Relaxed structures from a DFT study of a Si dangling bond (backed by two O and one Si) near the interface of SiO2 on Si(001) (model 2)

They can include metastable forms and reference structures, such as a clean host or a free molecule. Learned potentials proposed many of the starting structures, and made any amorphous part.

A reaction's end (H6O84Si167, charge +1, net moment 1 μB), relaxed in r2SCAN:
257
Lattice="12.1738 0 0 0 12.1738 0 0.0833 -0.0539 29.9199" pbc="T T T"
H 12.131 8.178 0.052
Si 9.073 6.946 0.207
Si 7.035 10.745 0.538
Si 4.105 5.246 0.664
O 7.856 7.931 0.66
Si 0.933 0.41 0.82
O 8.607 5.572 0.925
H 3.526 1.23 1.119
Si 10.064 3.009 1.102
O 3.861 6.798 1.051
Si 11.169 7.755 1.085
O 2.046 11.425 1.137
Si 4.911 1.758 1.217
Si 0.026 4.096 1.218
Si 10.912 11.645 1.264
Si 7.319 8.841 1.934
O 2.987 9.102 1.879
Si 6.15 0.053 2.208
Si 8.734 4.593 2.232
Si 1.134 2.336 2.298
Si 4.737 3.759 2.365
Si 3.54 7.652 2.405
Si 2.515 10.566 2.447
Si 9.921 1.149 2.487
Si 12.057 6.07 2.458
Si 10.996 9.653 2.462
Si 6.736 4.277 3.529
Si 5.587 8.003 3.498
Si 7.927 0.664 3.633
Si 9.032 9.191 3.615
Si 4.354 11.499 3.608
Si 2.958 3.008 3.675
Si 1.796 6.68 3.697
Si 10.274 5.465 3.815
Si 0.637 10.226 3.822
Si 11.648 1.817 3.875
Si 6.127 6.131 4.888
Si 3.677 1.167 4.969
Si 7.305 2.483 4.984
Si 2.392 4.843 5.043
Si 9.639 7.356 5.037
Si 4.939 9.716 5.008
Si 8.491 10.997 5.011
Si 0.049 12.109 5.124
Si 10.97 3.662 5.151
Si 1.224 8.434 5.16
Si 5.484 1.837 6.343
Si 4.289 5.487 6.299
Si 1.894 0.569 6.41
Si 9.108 3.043 6.416
Si 7.854 6.711 6.394
Si 11.501 7.896 6.422
Si 3.103 9.1 6.395
Si 6.702 10.366 6.397
Si 10.333 11.547 6.395
Si 0.616 4.28 6.476
Si 6.094 0.02 7.73
Si 9.736 1.204 7.75
Si 4.878 3.668 7.706
Si 3.678 7.277 7.736
Si 1.248 2.407 7.759
Si 8.498 4.883 7.754
Si 12.142 6.1 7.805
Si 7.277 8.537 7.759
Si 10.936 9.736 7.771
Si 2.483 10.927 7.764
Si 7.919 0.597 9.1
Si 11.579 1.794 9.104
Si 3.061 3.05 9.103
Si 6.683 4.263 9.112
Si 10.317 5.477 9.14
Si 1.831 6.723 9.111
Si 5.461 7.926 9.122
Si 9.107 9.128 9.114
Si 0.619 10.342 9.101
Si 4.289 11.584 9.111
Si 10.947 3.621 10.449
Si 2.436 4.883 10.449
Si 3.662 1.218 10.479
Si 7.289 2.406 10.45
Si 6.093 6.11 10.468
Si 9.723 7.327 10.482
Si 1.22 8.544 10.492
Si 4.864 9.767 10.477
Si 8.526 10.957 10.474
Si 12.19 12.147 10.49
Si 5.481 1.817 11.847
Si 9.116 2.995 11.791
Si 0.597 4.269 11.787
Si 4.266 5.492 11.806
Si 7.906 6.739 11.841
Si 11.543 7.948 11.843
Si 6.693 10.38 11.821
Si 1.846 0.59 11.855
Si 3.037 9.199 11.85
Si 10.362 11.517 11.851
Si 1.246 2.459 13.134
Si 8.495 4.843 13.094
Si 12.117 6.088 13.134
Si 3.667 7.343 13.125
Si 9.728 1.17 13.167
Si 4.905 3.674 13.172
Si 7.343 8.614 13.199
Si 6.032 12.145 13.23
Si 10.982 9.734 13.305
Si 2.402 10.96 13.319
Si 11.594 1.812 14.442
Si 1.792 6.758 14.389
Si 7.874 0.588 14.528
Si 3.083 3.056 14.491
Si 6.737 4.286 14.536
Si 10.262 5.447 14.471
Si 5.507 7.955 14.478
Si 9.135 9.168 14.674
Si 4.24 11.55 14.692
Si 0.59 10.358 14.763
Si 2.541 4.994 15.686
Si 10.96 3.61 15.773
Si 6.343 6.225 15.82
Si 7.397 2.456 15.86
Si 9.392 7.135 15.88
Si 12.148 0.158 16.007
Si 3.659 1.299 15.956
Si 1.14 8.366 15.992
Si 4.76 9.579 16.021
Si 8.549 11.065 16.047
O 7.849 6.703 16.459
Si 0.61 4.476 16.932
Si 4.212 6.052 17.036
Si 11.478 7.282 17.15
Si 5.551 2.007 17.2
Si 9.349 2.614 17.195
Si 6.643 10.274 17.248
Si 10.115 0.292 17.262
Si 1.792 0.906 17.337
Si 3.186 8.226 17.32
O 12.12 5.843 17.584
O 5.295 3.374 18.042
H 7.174 8.941 18.111
H 2.16 11.944 18.221
O 5.972 0.909 18.328
Si 1.44 2.989 18.496
O 11.336 8.004 18.598
O 9.107 3.371 18.655
Si 4.236 4.409 18.697
O 3.032 8.51 18.939
O 2.868 3.6 19.032
Si 5.993 11.638 19.029
O 9.898 10.109 19.159
Si 10.481 11.613 19.41
Si 7.384 8.265 19.644
Si 10.326 8.642 19.644
O 4.528 11.32 19.627
O 6.318 7.074 19.707
O 8.921 7.781 19.704
O 0.431 2.905 19.762
O 12.047 11.625 19.874
O 4.85 4.897 20.115
O 7.087 11.601 20.224
Si 8.875 3.167 20.251
O 7.879 1.913 20.475
Si 2.958 8.309 20.55
O 9.637 0 20.676
O 2.318 -0.012 20.785
Si 5.338 6.272 20.778
Si 8.107 0.41 21.025
O 10.285 2.834 20.961
O 8.204 4.449 20.991
O 1.472 7.878 20.994
O 11.078 8.752 21.046
Si 3.652 11.256 20.99
O 4.07 7.23 21.06
Si 11.876 2.728 21.186
Si 0.745 12.07 21.186
O 3.277 9.714 21.261
O 0.166 1.29 21.756
O 11.689 6.396 21.842
Si 0.07 7.909 21.802
O 6.253 5.879 22.047
O 0.112 3.853 22.25
O 4.559 11.754 22.218
O 0.672 10.96 22.331
Si 7.343 4.701 22.359
H 7.883 0.291 22.465
O 6.638 3.306 22.785
Si 12.008 5.27 22.952
O 0.175 8.615 23.258
O 8.264 5.184 23.599
Si 0.066 10.2 23.61
O 1.163 5.762 23.704
Si 4.594 -0.008 23.782
O 4.95 1.557 23.811
O 10.718 10.721 23.8
O 10.827 5.254 24.032
Si 6.127 2.59 24.151
O 3.138 11.879 24.418
Si 9.439 4.745 24.636
O 5.714 11.361 24.602
O 9.543 3.129 24.722
O 8.211 10.623 24.762
O 7.33 1.785 24.89
O 6.335 8.857 24.948
O 0.958 10.507 24.926
O 3.252 5.188 24.994
O 5.612 6.341 24.962
Si 9.731 11.066 25.041
O 5.529 3.739 25.099
Si 1.669 5.384 25.181
O 9.683 0.506 25.257
Si 6.733 10.37 25.346
Si 8.847 1.878 25.469
Si 4.753 5.082 25.506
Si 2.399 10.967 25.523
O 0.982 3.963 25.598
Si 6.062 7.585 25.889
O 3.321 9.692 25.895
O 9.218 5.418 26.09
O 1.306 6.606 26.185
O 10.303 10.141 26.232
O 2.933 2.47 26.533
O 7.403 7.228 26.714
O 0.47 1.54 26.804
Si 1.391 2.898 26.758
O 4.879 7.899 26.943
O 2.184 11.755 26.914
O 8.8 2.23 27.039
O 6.672 10.528 26.974
O 4.728 5.15 27.121
H 3.629 2.602 27.186
Si 8.289 6.004 27.281
Si 3.745 8.98 27.299
O 12.034 8.486 27.489
Si 1.106 7.412 27.582
Si 11.141 9.855 27.574
Si 0.911 0.223 27.674
O 7.306 4.802 27.766
O 12.018 11.195 27.835
O 2.441 8.272 27.937
O 5.437 2.906 28.079
O 1.152 3.673 28.14
Si 5.771 4.5 28.156
O 5.511 0.285 28.262
O 4.426 10.043 28.328
Si 5.84 10.859 28.358
O 9.293 0.14 28.497
O 9.164 6.58 28.521
Si 8.888 1.709 28.55
O 0.918 6.259 28.72
O 10.024 9.774 28.771
Si 5.87 1.665 29.042
O 1.261 0.747 29.169
O 7.463 1.807 29.302
Si 1.313 4.772 29.292
O 9.886 2.638 29.414
O 5.493 5.12 29.613
Si 9.403 11.083 29.587
O 2.883 4.712 29.749

A reaction's end (H6O84Si167, charge +1, net moment 1 μB), relaxed in r2SCAN:
257
Lattice="12.1738 0 0 0 12.1738 0 0.0833 -0.0539 29.9199" pbc="T T T"
H 12.137 8.174 0.06
Si 9.074 6.93 0.201
Si 7.03 10.733 0.531
Si 4.106 5.239 0.655
O 7.86 7.914 0.667
Si 0.929 0.402 0.818
O 8.612 5.556 0.923
H 3.53 1.223 1.125
Si 10.068 2.997 1.115
O 3.864 6.79 1.055
Si 11.167 7.745 1.082
O 2.041 11.417 1.142
Si 4.916 1.75 1.213
Si 0.028 4.087 1.22
Si 10.908 11.635 1.268
Si 7.317 8.833 1.928
O 2.98 9.094 1.888
Si 6.151 0.042 2.204
Si 8.734 4.585 2.236
Si 1.135 2.327 2.299
Si 4.739 3.752 2.359
Si 3.54 7.644 2.405
Si 2.511 10.56 2.45
Si 9.919 1.135 2.497
Si 12.057 6.062 2.456
Si 10.99 9.64 2.462
Si 6.734 4.272 3.527
Si 5.588 7.997 3.503
Si 7.922 0.658 3.637
Si 9.025 9.186 3.62
Si 4.355 11.495 3.609
Si 2.96 3.003 3.671
Si 1.791 6.671 3.7
Si 10.274 5.461 3.817
Si 0.628 10.221 3.826
Si 11.648 1.813 3.877
Si 6.127 6.126 4.888
Si 3.679 1.162 4.968
Si 7.302 2.479 4.984
Si 2.395 4.835 5.041
Si 9.636 7.35 5.036
Si 4.936 9.711 5.007
Si 8.485 10.991 5.015
Si 0.044 12.102 5.128
Si 10.971 3.659 5.154
Si 1.224 8.427 5.158
Si 5.482 1.838 6.344
Si 4.285 5.488 6.299
Si 1.893 0.573 6.408
Si 9.102 3.046 6.415
Si 7.847 6.713 6.398
Si 11.492 7.899 6.423
Si 3.097 9.101 6.397
Si 6.697 10.368 6.404
Si 10.328 11.548 6.401
Si 0.614 4.282 6.475
Si 6.088 0.021 7.735
Si 9.73 1.207 7.75
Si 4.878 3.67 7.705
Si 3.676 7.277 7.737
Si 1.248 2.409 7.758
Si 8.497 4.886 7.753
Si 12.145 6.103 7.802
Si 7.272 8.537 7.762
Si 10.932 9.733 7.774
Si 2.477 10.925 7.765
Si 7.914 0.605 9.101
Si 11.574 1.805 9.098
Si 3.059 3.059 9.1
Si 6.676 4.274 9.112
Si 10.31 5.49 9.136
Si 1.823 6.734 9.11
Si 5.45 7.936 9.126
Si 9.097 9.136 9.119
Si 0.615 10.351 9.102
Si 4.281 11.591 9.113
Si 7.285 2.418 10.445
Si 10.948 3.635 10.439
Si 2.438 4.892 10.443
Si 12.18 -0.016 10.483
Si 3.656 1.226 10.476
Si 6.091 6.12 10.468
Si 9.721 7.333 10.484
Si 1.216 8.55 10.495
Si 4.857 9.772 10.486
Si 8.519 10.964 10.478
Si 1.834 0.604 11.845
Si 5.475 1.827 11.841
Si 9.113 3.014 11.781
Si 0.593 4.287 11.777
Si 4.255 5.513 11.807
Si 7.893 6.759 11.845
Si 11.536 7.969 11.843
Si 6.685 10.398 11.827
Si 10.358 11.53 11.848
Si 3.023 9.216 11.856
Si 1.24 2.474 13.123
Si 8.492 4.857 13.087
Si 12.12 6.103 13.125
Si 3.668 7.361 13.137
Si 6.024 -0.009 13.232
Si 9.72 1.189 13.151
Si 4.903 3.689 13.156
Si 7.34 8.63 13.208
Si 10.972 9.749 13.309
Si 2.387 10.982 13.312
Si 11.585 1.828 14.428
Si 1.777 6.791 14.394
Si 7.881 0.606 14.521
Si 3.075 3.077 14.479
Si 6.723 4.301 14.528
Si 10.262 5.472 14.453
Si 5.494 8.001 14.494
Si 9.127 9.207 14.686
Si 4.222 11.558 14.681
Si 0.581 10.377 14.762
Si 10.956 3.631 15.75
Si 2.558 5.023 15.671
Si 7.4 2.474 15.848
Si 6.345 6.245 15.806
Si 3.653 1.314 15.929
Si 9.394 7.156 15.869
Si 12.131 0.177 16
Si 1.132 8.392 16.012
Si 4.78 9.647 16.032
Si 8.506 11.099 16.052
O 7.865 6.674 16.402
Si 0.613 4.494 16.9
Si 4.221 6.076 17.03
Si 5.551 1.995 17.183
Si 9.35 2.642 17.192
Si 11.458 7.298 17.167
Si 10.102 0.307 17.26
Si 1.789 0.923 17.313
Si 3.207 8.261 17.312
Si 6.693 10.181 17.312
O 12.127 5.856 17.551
H 7.204 8.882 17.848
O 5.298 3.371 18.011
H 2.165 11.966 18.201
O 5.949 0.873 18.279
Si 1.444 3.006 18.467
O 9.125 3.425 18.64
O 11.285 7.966 18.623
Si 4.253 4.412 18.679
O 3.043 8.509 18.931
O 2.874 3.609 18.99
Si 6.004 11.609 19.016
O 9.932 10.116 19.129
Si 10.484 11.616 19.406
O 4.528 11.311 19.612
O 0.428 2.94 19.724
Si 10.286 8.643 19.674
O 8.905 7.809 19.821
O 6.444 7.027 19.876
O 12.053 11.654 19.866
O 4.854 4.885 20.095
Si 8.885 3.207 20.238
O 7.062 11.674 20.234
Si 7.399 8.307 20.313
O 7.9 1.946 20.427
Si 2.978 8.292 20.544
O 9.636 0.014 20.664
O 2.327 -0.02 20.768
Si 5.356 6.243 20.802
O 10.297 2.869 20.945
Si 8.11 0.451 21.007
O 8.198 4.461 21.01
O 1.486 7.862 20.979
O 11.123 8.811 21.034
Si 3.66 11.241 20.974
O 4.066 7.196 21.051
Si 11.889 2.76 21.157
Si 0.756 12.093 21.174
O 3.28 9.702 21.257
O 0.194 1.329 21.727
Si 0.085 7.936 21.783
O 11.675 6.433 21.851
O 6.156 5.757 22.13
O 0.133 3.889 22.214
O 4.549 11.748 22.215
O 0.672 11.011 22.346
Si 7.326 4.656 22.381
H 7.905 0.366 22.454
O 6.705 3.218 22.804
Si 12.002 5.29 22.937
O 0.214 8.636 23.245
O 8.242 5.166 23.619
Si 0.074 10.214 23.602
O 1.149 5.77 23.714
Si 4.59 -0.027 23.776
O 4.949 1.537 23.834
O 10.719 10.71 23.805
O 10.817 5.23 24.014
Si 6.14 2.551 24.168
O 3.138 11.865 24.427
Si 9.433 4.726 24.629
O 5.707 11.34 24.599
O 9.531 3.11 24.722
O 8.213 10.616 24.767
O 0.95 10.511 24.937
O 7.319 1.749 24.951
O 3.25 5.165 24.987
O 5.604 6.337 24.966
O 6.34 8.844 24.955
Si 9.734 11.053 25.041
O 5.54 3.732 25.081
Si 1.668 5.372 25.177
O 9.691 0.49 25.278
Si 6.734 10.36 25.338
Si 8.85 1.86 25.482
Si 4.755 5.067 25.489
Si 2.395 10.956 25.526
O 0.982 3.952 25.601
Si 6.062 7.573 25.892
O 3.31 9.675 25.903
O 9.23 5.4 26.092
O 1.317 6.587 26.198
O 10.3 10.126 26.238
O 2.926 2.441 26.551
O 7.404 7.211 26.717
O 0.463 1.529 26.808
Si 1.387 2.885 26.759
O 2.184 11.741 26.923
O 4.885 7.89 26.955
O 6.672 10.521 26.972
O 8.83 2.228 27.053
O 4.727 5.13 27.109
H 3.63 2.625 27.183
Si 8.295 5.988 27.273
Si 3.744 8.966 27.302
O 12.04 8.475 27.497
Si 1.111 7.4 27.585
Si 11.144 9.842 27.573
Si 0.909 0.211 27.672
O 7.312 4.788 27.768
O 12.015 11.185 27.846
O 2.446 8.255 27.952
O 5.44 2.898 28.08
O 1.145 3.662 28.143
Si 5.773 4.492 28.145
O 5.509 0.277 28.266
O 4.424 10.034 28.332
Si 5.836 10.85 28.346
O 9.295 0.128 28.507
O 9.166 6.566 28.52
Si 8.896 1.698 28.556
O 0.912 6.252 28.732
O 10.029 9.759 28.779
Si 5.874 1.656 29.037
O 1.254 0.737 29.172
O 7.467 1.795 29.303
Si 1.309 4.763 29.288
O 9.891 2.62 29.433
O 5.489 5.116 29.603
Si 9.404 11.066 29.586
O 2.877 4.704 29.755

A reaction's end (H6O84Si167, charge +1, net moment 1 μB), relaxed in HSE06:
257
Lattice="12.1738 0 0 0 12.1738 0 0.0833 -0.0539 29.9199" pbc="T T T"
H 12.112 8.15 0.076
Si 9.051 6.919 0.226
Si 7.034 10.727 0.547
Si 4.104 5.24 0.676
O 7.843 7.901 0.7
Si 0.928 0.395 0.842
O 8.604 5.546 0.953
Si 10.058 2.993 1.138
O 3.891 6.788 1.09
Si 11.146 7.734 1.104
H 3.528 1.212 1.183
Si 4.917 1.739 1.242
Si 0.014 4.083 1.242
O 2.042 11.419 1.172
Si 10.912 11.627 1.298
O 2.982 9.091 1.912
Si 7.312 8.833 1.952
Si 6.158 0.034 2.222
Si 1.131 2.326 2.311
Si 8.734 4.58 2.263
Si 4.744 3.748 2.372
Si 3.544 7.645 2.428
Si 9.922 1.13 2.517
Si 12.047 6.058 2.477
Si 10.99 9.63 2.484
Si 2.514 10.556 2.47
Si 6.732 4.268 3.546
Si 5.589 8.003 3.525
Si 9.023 9.186 3.636
Si 4.361 11.492 3.623
Si 7.925 0.655 3.653
Si 2.96 3 3.678
Si 1.788 6.669 3.71
Si 10.271 5.458 3.838
Si 0.629 10.215 3.841
Si 11.649 1.812 3.891
Si 6.128 6.125 4.899
Si 3.681 1.161 4.973
Si 7.302 2.476 4.996
Si 2.394 4.832 5.046
Si 9.634 7.351 5.049
Si 4.939 9.713 5.025
Si 8.486 10.99 5.029
Si 0.045 12.099 5.136
Si 10.971 3.656 5.166
Si 1.225 8.422 5.171
Si 5.481 1.837 6.35
Si 4.284 5.486 6.302
Si 1.894 0.572 6.41
Si 9.102 3.044 6.422
Si 7.846 6.712 6.407
Si 11.491 7.898 6.429
Si 3.098 9.1 6.405
Si 6.699 10.369 6.414
Si 10.33 11.547 6.408
Si 0.615 4.282 6.48
Si 6.088 0.022 7.739
Si 4.878 3.67 7.705
Si 3.677 7.274 7.738
Si 9.732 1.206 7.751
Si 1.25 2.407 7.757
Si 8.498 4.885 7.756
Si 12.146 6.102 7.804
Si 7.272 8.536 7.766
Si 10.933 9.733 7.777
Si 2.478 10.924 7.766
Si 7.915 0.605 9.099
Si 11.576 1.805 9.093
Si 3.06 3.06 9.097
Si 6.675 4.274 9.11
Si 10.311 5.491 9.134
Si 1.824 6.736 9.107
Si 5.449 7.936 9.124
Si 9.097 9.136 9.118
Si 0.616 10.352 9.1
Si 4.28 11.593 9.111
Si 7.285 2.418 10.438
Si 10.95 3.635 10.43
Si 2.438 4.893 10.436
Si 12.181 -0.016 10.475
Si 3.656 1.227 10.47
Si 6.092 6.121 10.462
Si 9.722 7.334 10.479
Si 1.217 8.551 10.489
Si 4.857 9.773 10.478
Si 8.521 10.965 10.472
Si 1.834 0.606 11.834
Si 5.476 1.827 11.831
Si 9.115 3.013 11.766
Si 0.593 4.289 11.765
Si 4.255 5.515 11.796
Si 7.893 6.76 11.835
Si 11.536 7.972 11.834
Si 3.023 9.22 11.845
Si 6.683 10.402 11.814
Si 10.36 11.531 11.837
Si 9.72 1.189 13.135
Si 1.24 2.477 13.105
Si 4.907 3.69 13.139
Si 8.495 4.855 13.068
Si 12.119 6.104 13.11
Si 3.67 7.364 13.121
Si 6.022 -0.008 13.219
Si 7.341 8.635 13.19
Si 10.975 9.754 13.297
Si 2.387 10.985 13.298
Si 11.585 1.829 14.407
Si 10.263 5.467 14.433
Si 1.776 6.798 14.373
Si 7.883 0.605 14.501
Si 3.076 3.079 14.453
Si 6.728 4.3 14.508
Si 5.495 8.009 14.472
Si 9.125 9.213 14.663
Si 0.585 10.382 14.749
Si 4.218 11.56 14.665
Si 2.562 5.027 15.637
Si 10.958 3.628 15.73
Si 7.403 2.47 15.825
Si 6.353 6.251 15.771
Si 9.394 7.159 15.834
Si 3.651 1.321 15.905
Si 12.137 0.186 15.979
Si 1.133 8.393 15.992
Si 4.779 9.649 16.012
Si 8.505 11.101 16.03
O 7.868 6.682 16.368
Si 0.618 4.5 16.867
Si 4.228 6.082 16.983
Si 11.453 7.299 17.133
Si 10.107 0.306 17.231
Si 5.549 2.001 17.156
Si 9.351 2.636 17.169
Si 1.787 0.949 17.294
Si 3.209 8.256 17.284
Si 6.687 10.196 17.292
O 12.121 5.858 17.5
H 7.198 8.902 17.838
O 5.309 3.389 17.96
H 2.165 12.002 18.189
O 5.926 0.887 18.263
Si 1.46 3.037 18.447
O 9.116 3.409 18.617
Si 4.273 4.431 18.636
O 11.265 7.941 18.595
O 2.896 3.634 18.948
O 3.042 8.474 18.905
Si 5.999 11.625 18.996
O 9.979 10.117 19.097
Si 10.504 11.621 19.379
O 4.536 11.316 19.613
O 0.467 2.998 19.719
Si 10.305 8.646 19.658
O 8.915 7.842 19.843
O 12.065 11.689 19.849
O 6.465 7.061 19.888
O 4.885 4.908 20.044
Si 8.899 3.201 20.218
O 7.069 11.682 20.199
Si 7.412 8.342 20.325
O 7.92 1.942 20.427
Si 2.986 8.274 20.52
O 9.641 0.003 20.63
O 2.336 -0.029 20.767
Si 5.378 6.25 20.783
O 10.323 2.87 20.896
Si 8.122 0.441 20.984
O 8.219 4.447 21.007
O 4.081 7.191 21.034
O 1.504 7.837 20.973
O 11.162 8.812 21.002
Si 3.664 11.229 20.968
Si 11.91 2.792 21.136
O 3.28 9.688 21.22
Si 0.764 12.116 21.162
O 0.228 1.364 21.699
Si 0.106 7.942 21.776
O 11.676 6.452 21.876
O 6.17 5.744 22.106
O 0.112 3.909 22.216
O 4.541 11.71 22.224
O 0.643 11.053 22.343
H 7.918 0.334 22.429
Si 7.336 4.644 22.368
O 6.705 3.214 22.793
Si 11.99 5.301 22.954
O 0.237 8.665 23.223
O 8.241 5.148 23.615
Si 0.076 10.235 23.596
O 1.135 5.763 23.739
O 4.971 1.514 23.809
O 10.718 10.703 23.824
Si 4.603 12.128 23.777
O 10.804 5.238 24.028
Si 6.138 2.55 24.154
O 3.161 11.867 24.45
Si 9.424 4.73 24.643
O 5.723 11.324 24.596
O 9.535 3.118 24.758
O 8.217 10.594 24.796
O 0.96 10.53 24.922
O 7.319 1.775 24.954
O 3.23 5.172 25.012
O 5.59 6.329 24.971
O 6.338 8.831 24.977
O 5.505 3.723 25.05
Si 9.733 11.051 25.056
Si 1.65 5.375 25.203
O 9.673 0.489 25.274
Si 6.734 10.346 25.356
Si 8.846 1.862 25.497
Si 4.74 5.058 25.487
Si 2.394 10.967 25.536
O 0.966 3.96 25.638
Si 6.042 7.56 25.905
O 3.291 9.682 25.931
O 9.203 5.412 26.099
O 1.297 6.592 26.217
O 10.307 10.141 26.259
O 2.909 2.438 26.561
O 7.37 7.193 26.745
O 0.451 1.539 26.85
Si 1.378 2.889 26.787
O 2.169 11.756 26.925
O 4.855 7.878 26.952
O 6.656 10.52 26.985
O 8.823 2.204 27.071
O 4.732 5.105 27.105
H 3.616 2.609 27.188
Si 8.273 5.979 27.293
Si 3.73 8.96 27.317
O 12.033 8.48 27.519
Si 1.097 7.402 27.603
Si 11.143 9.849 27.595
Si 0.905 0.214 27.696
O 7.301 4.77 27.784
O 12.019 11.185 27.87
O 2.434 8.25 27.967
O 5.425 2.881 28.105
O 1.164 3.665 28.174
Si 5.763 4.473 28.154
O 5.487 0.258 28.298
O 4.427 10.009 28.352
Si 5.828 10.837 28.365
O 9.304 0.131 28.548
O 9.136 6.555 28.545
Si 8.884 1.692 28.58
O 0.898 6.253 28.747
O 10.03 9.766 28.798
Si 5.858 1.639 29.058
O 1.255 0.725 29.197
O 7.45 1.771 29.312
Si 1.298 4.771 29.315
O 9.86 2.628 29.46
O 5.467 5.106 29.602
Si 9.409 11.065 29.615
O 2.854 4.727 29.807
